| Formula | System | Method | Remark | d(O_ads–Mo_surf), shortest [Å] | Longest O–H bond in the adsorbed species [Å] |
|---|---|---|---|---|---|
| H2O on CH2CHCH2/Mo(321) at a precoverage of 2.7 CH2CHCH2/nm² | 1.11 nm² cell | rev-vdW-DF2 | the layer rearranges into a higher form than its reference, and a lower one may exist | 2.31 | 1.00 |